Calculated properties

Crystal	Symmetry	Case	Functional	Result
CdNb₈	I4/mmm	-	GFN1-xTB (tight binding)	shear modulus (Hill average) 32.03 GPa; Young's modulus (Hill average) 85.17 GPa; elastic constant C11 106.5 GPa; elastic constant C12 70.72 GPa; elastic constant C13 69.11 GPa; elastic constant C33 118.8 GPa
Br₆CsGeSb	P312	-	DFT-HSE06	energy of formation -0.98 eV/atom
Al₈Cu₃NiRu₄	Amm2	(010)-plane biaxial strain: -1%	PET-OMat-S (machine-learned potential)	energy relative to the unstrained cell 1.860 meV/atom; mean in-plane stress, positive in tension -2.241 GPa
S₃SbSc₄	I4/mmm	in the unit cell of Sc₄AsS₃	DFT-PBEsol	density of states within about 0.2 eV of the Fermi level 0.434 states/eV per atom